{"formula": "Ir single atom + 2 V_S2 (adjacent columns) in free-standing 1H-MoS2 monolayer", "xc": "HSE06+rVV10 on r2SCAN+rVV10 geometries", "remark": "not checked against measurements; a trap on the path costs more to leave; assumes that the spin changes freely; leaving the opening costs more", "Eb for penetration through the sheet, from the landing site [eV]": 0.51}
{"formula": "the reaction CCHCHCHCCH2CH2CHO* + O* → CCHCHCHCCH2CH2CO* + OH* on Rh(111)", "xc": "harmonic transition-state theory on rev-vdW-DF2", "remark": "this method missed its lab check on barriers", "base-10 logarithm of the per-site forward rate constant in s⁻¹ at 200 °C and unit coverages": 4.6, "base-10 logarithm of the per-site forward rate constant in s⁻¹ at 300 °C and unit coverages": 6.2, "base-10 logarithm of the per-site forward rate constant in s⁻¹ at 400 °C and unit coverages": 7.3, "common logarithm of the rate constant of the back reaction in s⁻¹ per site, at 300 °C and unit coverages": 2.1}
{"formula": "CrB-type YGe", "case": "r²SCAN geometry, c < a < b setting", "xc": "PBEsol + Boltzmann transport with a constant relaxation time", "remark": "the same calculation in r2SCAN missed its lab check on Hall coefficients for a constant mean free path; a component's sign depends on the scattering that is assumed; so anisotropic that a polycrystal's value can lie far from the mean", "ordinary Hall coefficient R0 at 295 K in a weak field parallel to a (negative for electron-like carriers) [×10⁻¹⁰ m³/C]": -0.370, "weak-field ordinary Hall coefficient at 295 K with the magnetic field along the b axis [×10⁻¹⁰ m³/C]": 5.41, "initial slope dρ_H/dB of the ordinary Hall resistivity at 295 K for B ∥ c (negative if electron-like) [×10⁻¹⁰ m³/C]": 8.17, "direction-averaged ordinary low-field Hall coefficient RH at 295 K (negative for electrons) [×10⁻¹⁰ m³/C]": 4.40}
{"formula": "pre-reaction complex in the gas-phase reaction of MoOF4 with cyclo[CH2SiH2CH2SiH2] to give MoO(CH2SiH2CH2SiH2F)F3", "case": "singlet; second reactant: a molecular model of a carbosilane ring of two Si; surface modeled: a low-k organosilicate", "xc": "r2SCAN-D4//ωB97X-D3(BJ)", "remark": "not checked against measurements", "enthalpy relative to the separated reactants at 298 K [kJ/mol]": -25.7}
{"formula": "CF2 adsorbed on Si(100)-(2×1), with one OH and one H on each dimer, and every OH on the same side of the row", "case": "coverage 0.85 per nm², intact", "xc": "CCSD(T)-corrected RPA+rSE//r2SCAN+rVV10", "remark": "not checked against measurements; at best metastable, as a reacted form is lower in r2SCAN+rVV10", "electronic adsorption energy ΔE_ads, exothermic negative [eV]": -0.35}
{"formula": "chlorinated monoclinic HfO2(-111), with 2.3 terminal Cl and 6.9 bridging Cl per nm²", "case": "recoil ejection of Cl from the surface, kick 25° from the outward normal at a random open azimuth to the Cl atom, which has 1 Cl-Hf bond to the surface and is outermost, 1.31 nm² cell at 0 K, one trajectory after a recoil of 6.091 eV", "xc": "r2SCAN molecular dynamics", "remark": "the fragment may still share charge with the slab where its flight was stopped", "kinetic energy of the chlorine atom's motion normal to the surface at 10.93 fs into the trajectory [eV]": 4.19, "kinetic energy of the chlorine atom's motion normal to the surface at 21.52 fs into the trajectory [eV]": 3.24, "kinetic energy of the chlorine atom's motion normal to the surface at 35.42 fs into the trajectory [eV]": 2.39, "kinetic energy of the chlorine atom's motion normal to the surface at 48.72 fs into the trajectory [eV]": 1.87, "kinetic energy of the chlorine atom's motion normal to the surface at 65.76 fs into the trajectory [eV]": 1.47, "kinetic energy of the chlorine atom's motion normal to the surface at 83.97 fs into the trajectory [eV]": 1.27}
{"formula": "Heusler ScNi2Ga", "xc": "PBEsol", "remark": "not checked against measurements", "ρ₀λ figure of merit in the constant-mean-free-path approximation [×10⁻¹⁶ Ω m²]": 8.64}
{"formula": "amorphous SiO2 with 4.1×10¹⁴ OH/cm²", "case": "reaction O-H* + WF6 → O-WF5* + HF at a full inhibitor layer of acetic acid (bound by AcOH + OH* → C2H3O2* + H2O; 3.4 per nm²), less one molecule per cell,, 1.45 nm² of surface per supercell", "xc": "rev-vdW-DF2//r2SCAN+rVV10", "remark": "not checked against measurements; one patch of a glass that a learned potential made; the slab has a lower form", "energy of the transition state with respect to the separated reactants [eV]": 0.62, "activation barrier relative to the adsorbed state [eV]": 0.87, "ETS(inhibited) − ETS(uninhibited), each at its best site [eV]": 0.42, "reaction energy to the adsorbed products, relative to the separated reactants [eV]": -0.38, "reaction energy to the fully separated products, referenced to the separated reactants [eV]": 0.03}